formula, system, functional, remark, result
HCHO* dissociation to CH2* + O* on CO/Mo(110) with 12.5 CO species/nm², 1.12 nm² surface supercell, harmonic transition-state theory on rev-vdW-DF2, this method missed its lab check on clean surfaces' barriers, "log10(kf/s⁻¹) at 200 °C 4.2; log10(kf/s⁻¹) at 300 °C 5.9; log10(kf/s⁻¹) at 400 °C 7.0; log10 of the reverse rate constant in s⁻¹ at 300 °C, per site at unit coverages -6.5"
the reaction Ru(hfac)2(CO)2* → Ru(CF3C(O)CC(CF3)O)(hfac)(CO)2* + H* on Ru(0001) precovered with 0.6 hfac per nm², "1.59 nm² cell, hfac: hexafluoroacetylacetonate", harmonic transition-state theory on optB88-vdW//rev-vdW-DF2, "the same calculation in rev-vdW-DF2 missed its lab check on clean surfaces' barriers; an adsorbed state may be short-lived; may be too fast, as any rise to the separated fragments isn't counted", log10(kf/s⁻¹) at 200 °C 4.6; log10(kf/s⁻¹) at 300 °C 6.2; log10(kf/s⁻¹) at 400 °C 7.3